Simulation summary

formula; symmetry; case; theory; remark; result
TaW₆Ru; P4/mmm, tetragonal; -; LDA; doubtful: it includes the strain energy of another functional's geometry; formation energy per atom 0.06 eV per atom
Cu₂ZnTiS₄; I-4, tetragonal; -; HSE12s; -; "second-order elastic constant C33 95.32 GPa; second-order elastic constant C44 31.02 GPa; isotropic Poisson ratio (VRH) 0.351; polycrystalline P-wave velocity 5.151 km s⁻¹; S-wave velocity of the polycrystalline material 2.470 km s⁻¹; ΘD (elastic) 307.8 K"
TlCuCdS2; P2/c; -; GGA-PBEsol; -; "GH 9.59 GPa; Young's modulus (Voigt–Reuss–Hill average) 26.09 GPa; isotropic Poisson ratio (VRH) 0.360; polycrystalline P-wave velocity 2.663 km s⁻¹; S-wave velocity of the polycrystalline material 1.244 km s⁻¹"
NaTaO₂; P6₃/mmc, hexagonal; -; DD-r2SCANH; -; computed Eg^dir 2.712 eV
VCuAl; P4/nmm, tetragonal; -0.5% (100) biaxial strain; r²SCAN; -; "N(E) within ~0.2 eV of EF 0.500 states/eV per atom; strain-induced change in total energy 0.527 meV/atom; avg. in-plane stress (+ = tension) -1.101 GPa"
Li₂Ti₇Nb₆O₃₀; P3, trigonal; [1-100] axis strained by -4.5%, remaining dimensions unchanged; HSE; -; "mean nearest-neighbour distance 1.846 Å; shortest Li–neighbor distance in the first coordination shell 1.860 Å; longest Li–X distance (X = first-shell neighbor) 1.984 Å"
CoIn2TiO6; R3; +2.25% biaxial strain in the (0001) plane, other dimensions held; PET-OMat-S (machine-learned potential); -; "strain-induced change in total energy 13.44 meV/atom; avg. in-plane stress (+ = tension) 7.428 GPa"
ErV2; P6/mmm; -; MS-PBEl; -; magnetic moment per atom 0.98 μ_B/atom